r2SCAN-L run on HfSi (Pnma, no. 62), on the lattice of TiSi finished: density of states within about 0.2 eV of the Fermi energy = 0.189 states/eV per atom
LDA run on Al2RuCo3 (P4mm, no. 99) finished: magnetic moment = 0.72 μB/atom
r²SCAN run on Pb5Te3SSe (Cm) (remark: without LO-TO splitting) finished: ω_max(Γ) = 169 cm⁻¹
r²SCAN run on β-RbSiH3 finished: B0 = 12 GPa